{"compound": "CrVGe2O8", "space_group": "Imm2", "method": "LDA", "remark": "doubtful: it includes the strain energy of another functional's geometry", "enthalpy of mixing ΔH_mix from the I41md end members CrGeO4 and VGeO4 [meV atom⁻¹]": -6.862}